Calculated properties

[r²SCAN on r²SCAN+rVV10 geometries] amorphous SiO2 with a surface OH density of 4.1 nm⁻², C atom (in C6H15O3Si; bonded to 3 H and C; one of 3 alike) of the adsorbed product of the step O-H* + Si(OEt)4 → O-Si(OEt)3* + EtOH, coverage 0.69 per nm² (remark: one small patch, and a learned potential made the glass; the surface is metastable, as it has a lower form; the product may have lower forms): Bader charge on C in the ground state = 0.05 e, Bader charge of C with the core hole (hole charge included) = -1.10 e, Bader electrons gained by the adsorbate upon core-hole creation (overestimates the charge transfer) = 0.04, spread of initial-state C 1s binding-energy shifts over like sites (maximum minus minimum) = 0.33 eV
[r²SCAN on r²SCAN+rVV10 geometries] bare m-HfO2(-111) surface, C atom (bonded to O and 2 C) of intact adsorbed hexafluoroacetylacetone (enol), coverage 0.76 per nm² (remark: at best metastable, as a reacted form is lower): Bader charge on C in the ground state = 0.76 e, Bader charge of C with the core hole (hole charge included) = -0.40 e, Bader electrons gained by the adsorbate upon core-hole creation (overestimates the charge transfer) = 0.21
[r²SCAN on r²SCAN+rVV10 geometries] bare Ru(0001) slab, C atom (bonded to H, O and 2 C) of intact adsorbed iPrOH, coverage 0.99 per nm²: Bader charge on C in the ground state = 0.46 e, Bader charge of C with the core hole (hole charge included) = -0.63 e, Bader electrons gained by the adsorbate upon core-hole creation (overestimates the charge transfer) = 0.41